First-principles data

Within HSEsol, the (0 1 0) surface of orthorhombic SnTi3 (15.6 Å film) is found to have a vacuum work function of 4.09 eV. The (11-20) surface of Cr4AuGaC2 (P-6m2) (7.1 Å film) was studied in r2SCAN (remark: doubtful), where its vacuum work function equals 4.11 eV. Within r2SCAN, the (100) surface of Hf2ZrN (Cmmm) (4.8 Å film) is found to have a vacuum work function of 3.96 eV. Within r2SCAN, the (010) surface of Y6RhZn5 (Cmmm) (7.4 Å film) is found to have a vacuum work function of 3.53 eV. Within r2SCAN, a (110) slab of Sn4Au5Cu (about 12 Å thick) is found to have a vacuum work function of 4.36 eV. Within PBEsol, the (0001) surface of Au4Nb (R-3m) (11.9 Å film) is found to have a vacuum work function of 5.08 eV. The (1 0 1) surface of Sn2Rh (I4/mcm) (4.2 Å film) was studied in HISS, where its vacuum work function equals 4.84 eV. Within r2SCAN, the (001) surface of Ba2Mg2Ga (C2/c) (11.2 Å film) is found to have a vacuum work function of 2.74 eV. Within HISS+SOC, a (010) slab of Al4AuPtBa2 (about 8 Å thick (on the ordered crystal's own axes), with In for the outermost Al) (remark: doubtful: this k-mesh is coarse for a metal) is found to have a vacuum work function of 3.77 eV. Within PBEsol, the (0 0 1) surface of Ni3Si4 (C2/m) (13.5 Å film) is found to have a vacuum work function of 4.52 eV. Within r2SCAN, the (0 0 1) surface of MnNaSi2O6 clinopyroxene (10.4 Å film) is found to have a vacuum work function of 6.44 eV. Within r2SCAN, the (1 1 0) surface of GaAu2Y3 (P4/mmm) (10.0 Å film) is found to have a vacuum work function of 3.48 eV.